Computed values

a single Mo adatom on Pt(111) with a quarter monolayer of Cl was studied in PBEsol (remark: the same calculation in r2SCAN+rVV10 missed its lab check on metal adatoms; it has partly or wholly broken a bond of the surface; the clean slab's structure differs between functionals; the added element's arrangement is assumed), where its E_ads (vs. isolated atom, negative = bound) equals -8.179 eV. an isolated Co adatom on Ag(111) under 1.5% biaxial tensile strain was studied in RPBE (remark: the same calculation in r2SCAN+rVV10 missed its lab check on metal adatoms), where its E_ads (vs. isolated atom, negative = bound) equals -1.894 eV. Within rev-vdW-DF2, S adatom on bare WC(0001), W-terminated (remark: not checked against measurements) is found to have an E_ads (vs. isolated atom, negative = bound) of -6.730 eV. a single Na adatom on monolayer 1T-PtSe2 was studied in r²SCAN+rVV10 (remark: this method missed its lab check on metal adatoms; may depend on the cell and k-mesh), where its E_ads (vs. isolated atom, negative = bound) equals -1.778 eV. Within rev-vdW-DF2, an isolated Zn adatom on the bare InP(110) surface (remark: the same calculation in r2SCAN+rVV10 missed its lab check on metal adatoms; the adatom is metastable, as it's lower once it enters or rearranges the surface) is found to have an E_ads (vs. isolated atom, negative = bound) of -0.750 eV. a single Ni adatom on the Ir(100) surface was studied in PBEsol (remark: the same calculation in r2SCAN+rVV10 missed its lab check on metal adatoms; functionals disagree on its spin), where its E_ads (vs. isolated atom, negative = bound) equals -5.447 eV. a single Co adatom on Ru(0001) with Ge in a quarter of its top layer was studied in r²SCAN+rVV10 (remark: this method missed its lab check on metal adatoms; the slab's magnetism may be an artefact; the added element's arrangement is assumed), where its E_ads (vs. isolated atom, negative = bound) equals -3.600 eV. a single Co adatom on the Ta(110) surface whose outermost layer is one-quarter Pb was studied in r²SCAN+rVV10 (remark: this method missed its lab check on metal adatoms; the adatom is metastable, as it's lower once it enters or rearranges the surface; functionals disagree on its spin; the added element's arrangement is assumed), where its E_ads (vs. isolated atom, negative = bound) equals -4.005 eV. Within RPBE, a single W adatom on Cu(110) under 3% of biaxial compression (remark: the same calculation in r2SCAN+rVV10 missed its lab check on metal adatoms; the adatom is metastable, as it's lower once it enters or rearranges the surface; the adatom is partly embedded, or the surface buckles under it) is found to have an E_ads (vs. isolated atom, negative = bound) of -4.028 eV. an isolated Y adatom on the bare GaN(10-10) surface was studied in rev-vdW-DF2 (remark: the same calculation in r2SCAN+rVV10 missed its lab check on metal adatoms; the adatom is metastable, as it's lower once it enters or rearranges the surface), where its E_ads (vs. isolated atom, negative = bound) equals -4.995 eV. Within RPBE, a single In adatom on Rh(111) (remark: the same calculation in r2SCAN+rVV10 missed its lab check on metal adatoms) is found to have an E_ads (vs. isolated atom, negative = bound) of -2.873 eV. Within rev-vdW-DF2, a single Y adatom on monolayer MoTe2 (remark: the same calculation in r2SCAN+rVV10 missed its lab check on metal adatoms; a closer site of lower spin may have been missed) is found to have an E_ads (vs. isolated atom, negative = bound) of -1.891 eV.